First-principles data

- single-atom Ta on monolayer h-BN: transition-state theory on rev-vdW-DF2 with r2SCAN+rVV10's prefactor (remark: the same calculation in r2SCAN+rVV10 missed its lab check on barriers; a closer site of lower spin may have been missed; functionals disagree on its spin) single-path hopping rate in the most favourable direction at 25 °C 1.7e+10 s⁻¹
- a single Co adatom on one layer of pseudomorphic Rh on Cu(111): transition-state theory on PBEsol (remark: not checked against measurements; the added element's arrangement is assumed; only a scale, as the barrier is under 3 kT) single-path hopping rate in the most favourable direction at 400 °C 1.9e+11 s⁻¹
- isolated W adatom on Al(111) whose top layer contains Ag at a fraction of 1/4: transition-state theory on PBEsol (remark: not checked against measurements; the adatom is metastable, as it's lower once it enters or rearranges the surface; functionals disagree on its spin; the added element's arrangement is assumed; the prefactor is assumed, and may be tenfold off) single-path hopping rate in the most favourable direction at 25 °C 2.2e+09 s⁻¹, single-path hopping rate in the most favourable direction at 100 °C 1.4e+10 s⁻¹, single-path hopping rate in the most favourable direction at 250 °C 1.2e+11 s⁻¹, single-path hopping rate in the most favourable direction at 400 °C 4.2e+11 s⁻¹
- a single Co adatom on one layer of pseudomorphic Ru on Ir(111): transition-state theory on RPBE with r2SCAN+rVV10's prefactor (remark: not checked against measurements; the added element's arrangement is assumed) single-path hopping rate in the most favourable direction at 25 °C 1.1e+08 s⁻¹, single-path hopping rate in the most favourable direction at 100 °C 8.6e+08 s⁻¹, single-path hopping rate in the most favourable direction at 250 °C 9.1e+09 s⁻¹, single-path hopping rate in the most favourable direction at 400 °C 3.4e+10 s⁻¹
- Ga adatom on Ta(110): transition-state theory on PBEsol with r2SCAN+rVV10's prefactor (remark: the same calculation in r2SCAN+rVV10 missed its lab check on barriers) single-path hopping rate in the most favourable direction at 25 °C 870000 s⁻¹, single-path hopping rate in the most favourable direction at 100 °C 1.9e+07 s⁻¹, single-path hopping rate in the most favourable direction at 250 °C 6.2e+08 s⁻¹, single-path hopping rate in the most favourable direction at 400 °C 4.3e+09 s⁻¹